DFT results

## hcp Rh (space group P63/mmc), neutral Rh interstitial, 36-atom cell, from the pure elements
GFN1-xTB (tight binding) results
remark: doubtful: it includes the strain energy of another functional's geometry
formation energy: 6.8 eV

## Pd8Si2S (space group No. 2), neutral Pd on the Si site, 33-site supercell, all Δμ = 0 relative to the elemental phases
MACE-MPA-0 (machine-learned potential) results
remark: doubtful: it relaxed to a cell whose proportions differ from the given one's by over 8%
formation energy: 2.6 eV

## In3AlP2As2 (space group No. 5), neutral As-site vacancy, 32-site supercell, all Δμ = 0 relative to the elemental phases
r²SCAN+D4 results
formation energy: 3.1 eV

## CaHe2ZrF6 (space group No. 225), neutral Zr-site vacancy, 40-site supercell, all Δμ = 0 relative to the elemental phases
DFT-LDA results
remark: doubtful: it includes the strain energy of another functional's geometry
formation energy: 25.3 eV

## Ti3CuAl2 (space group P2/m), neutral Al-on-Cu antisite, 24-atom cell, from the pure elements
PET-MAD-S 1.6 (machine-learned potential) results
formation energy: -0.8 eV

## barium indium gold germanide BaInAuGe2 (space group No. 107), neutral Ge-site vacancy, 25-site supercell, all Δμ = 0 relative to the elemental phases
HSE results
remark: doubtful: it includes the strain energy of another functional's geometry
formation energy: 0.6 eV

## LaPd3S4 (space group Pm-3n), neutral S-on-Pd antisite, 32-atom cell, from the pure elements
r²SCAN results
formation energy: 1.9 eV

## Ge7S2Se3Te2 (space group No. 8), neutral S-site vacancy (site 2 of 2), 42-site supercell, all Δμ = 0 relative to the elemental phases
r²SCAN results
formation energy: 1.8 eV

## vanadium tin sulfide VSnS4 (space group No. 14), neutral S on the vanadium site, 24-site supercell, all Δμ = 0 relative to the elemental phases
BLYP results
remark: doubtful: it includes the strain energy of another functional's geometry
formation energy: 4.8 eV

## InGaSSe (space group No. 31), neutral S-site vacancy, 32-site supercell, all Δμ = 0 relative to the elemental phases
r²SCAN results
remark: doubtful: it includes the strain energy of another functional's geometry
formation energy: 2.5 eV

## LaCoN3 (space group C2/m), neutral F interstitial, 30-atom cell, from the pure elements
HSE results
remark: doubtful: it includes the strain energy of another functional's geometry
formation energy: -3.9 eV

## strontium platinum zinc antimonide SrPt4ZnSb (space group No. 2), neutral Pt-site vacancy (site 2 of 4), 42-site supercell, all Δμ = 0 relative to the elemental phases
r²SCAN+SOC results
remark: doubtful: it includes the strain energy of another functional's geometry
formation energy: 2.0 eV

## Sn4Si4CGe7 (space group No. 6), neutral Sn-site vacancy (site 2 of 4), 32-site supercell, all Δμ = 0 relative to the elemental phases
GGA-PBEsol results
formation energy: 2.0 eV

## ErAl3B4O12 (space group No. 155), neutral B-site vacancy (site 1 of 2), 40-site supercell, all Δμ = 0 relative to the elemental phases
r²SCAN results
formation energy: 11.7 eV

## KPO2H2 (space group C2/c), neutral H vacancy, 24-atom cell, from the pure elements
BLYP results
remark: doubtful: it includes the strain energy of another functional's geometry
formation energy: 1.3 eV

## intermetallic Pt3CuAl2 (space group No. 123), neutral Cu on the Al site, 24-site supercell, all Δμ = 0 relative to the elemental phases
HSE results
remark: doubtful: it includes the strain energy of another functional's geometry
formation energy: 1.2 eV

## L12 ZrAl3 (space group Pm-3m), neutral Zr vacancy, 32-atom cell, Al-rich
GGA-PBEsol results
formation energy: -0.1 eV

## W3VS4Se4 (space group No. 156), neutral S-site vacancy (site 1 of 4), 36-site supercell, all Δμ = 0 relative to the elemental phases
r²SCAN+D3(BJ) results
formation energy: 3.7 eV

## platinum gallium silicide PtGaSi (space group No. 129), neutral Ga on the Si site, 24-site supercell, all Δμ = 0 relative to the elemental phases
r²SCAN+D3(BJ)-ATM results
formation energy: -0.1 eV

## Zr2MnIr2NiAl2 (space group No. 115), neutral Al on the Mn site, 32-site supercell, all Δμ = 0 relative to the elemental phases
GGA-PBEsol results
formation energy: 0.0 eV

## Mo2S3Se (space group R3m), neutral Mo vacancy (site 4 of 4), 36-atom cell, from the pure elements
DFT-LDA results
remark: doubtful: it includes the strain energy of another functional's geometry
formation energy: 5.9 eV

## hafnium tantalum selenide Hf4TaSe10 (space group No. 164), neutral Se-site vacancy (site 2 of 5), 45-site supercell, all Δμ = 0 relative to the elemental phases
rVV10 results
formation energy: 3.5 eV

## calcium platinum palladium boride Ca3Pt6PdB2 (space group No. 12), neutral Pt-site vacancy (12-fold site), 36-site supercell, all Δμ = 0 relative to the elemental phases
r²SCAN results
formation energy: 2.4 eV

## potassium zinc fluoride K2ZnF4 (space group No. 139), neutral Zn-site vacancy, 35-site supercell, all Δμ = 0 relative to the elemental phases
GGA-PBEsol results
formation energy: 7.2 eV